First-principles data

[DFT (r2SCAN)] orthorhombic Y2NiGe3 (space group No. 70): B0 = 99 GPa
[r2SCAN+rVV10] tetragonal BaBe2As2 (space group No. 140): B0 = 47 GPa
[DFT (r2SCAN)] hexagonal Zr4O (space group No. 194): B0 = 127 GPa
[DFT (r2SCAN)] monoclinic Y2IrO6 (space group No. 14): B0 = 68 GPa